Compound  System  Theory  Remark  Stable charge with the Fermi level at the VBM of β-Ga2O3 [e]  Stable charge with the Fermi level at the CBM of β-Ga2O3 [e]
an O vacancy with added H near the interface of amorphous Al2O3 on β-Ga2O3(-201)  5.0 Å into the amorphous Al2O3 from interface 1  HISS  one site in one model; shallow levels aren't counted; the passivant doesn't stay bonded at the defect  3  1